First-principles data

crystal; symmetry; case; functional; ⟨d(Si–N)⟩ over 4 N neighbors of the defect Si [Å]
wurtzite GaN; -; substitutional iron on the gallium site paired with substitutional silicon on the gallium site (Fe_Ga–Si_Ga), charge +1, C1 symmetry; PBEsol at r2SCAN's lattice; 1.788
wurtzite AlN; P6_3mc, no. 186; substitutional silicon on the aluminum site (Si_Al), charge +1, C3v symmetry; PBEsol at r2SCAN's lattice; 1.780